Rh$_{5}$B$_{4}$ in P6$_{3}$/mmc, hexagonal, P = 10 GPa
functional: GGA-PBE
remark: doubtful
density of states within about 0.4 eV of the Fermi level: 0.320 states/eV per atom

GdB12 in Fm-3m
functional: MS2
density of states within about 0.4 eV of the Fermi level: 0.078 states/eV per atom
spin polarisation near the Fermi level: -10.59 %
largest spin moment on one atom: 6.798 μB